monazite-type CaSeO4 [P21/c] was studied in r²SCAN, where its conduction-band Fröhlich electron–phonon coupling constant equals 2.92, its binding energy of the electron polaron equals 152 meV, its e⁻ polaron eff. mass equals 1.0 m₀ and its effective longitudinal optical phonon frequency equals 50 meV.

Within r²SCAN, tetragonal ScTiTaO$_6$ [P4$_2$nm] is found to have a Kurtz–Perry effective second-harmonic generation coefficient d$_{KP}$ of 2.80 pm/V, a maximum second-order NLO coefficient d for co-polarized fundamental and SH waves of 3.15 pm/V and a Miller coefficient of 0.031 pm/V.

Within HSE, tetragonal LiSi$_2$B [P4$_2$/nmc] is found to have an ion-clamped dielectric constant of 13.7, a RI of 3.71, a birefringence of 0.224, a reflectance in the transparent region below the gap of 0.331 and an electronic polarizability of 9.92 Å³ per formula unit.

Electrons as charge carriers in tetragonal Ag$_2$CdSiO$_4$ [I$\bar{4}$] was studied in r2SCAN + SOC (remark: The undoped crystal's own electrons and holes change the coefficient by 10 μV/K or more up to 10¹⁹ per cm³ at 600 K and up to 10¹⁹ at 900 K, and the second set's often at heavier doping and lower temperature too. Those values hang on the gap, and on giving electrons and holes the same relaxation time. r2SCAN usually makes a gap too narrow. HSE06 gives these bands a gap of 1.24 eV), where its S (900 K, doping 1e+18 cm⁻³) equals -149 μV K⁻¹, its S (900 K, doping 1e+19 cm⁻³) equals -170 μV K⁻¹ and its S (900 K, doping 1e+20 cm⁻³) equals -130 μV K⁻¹.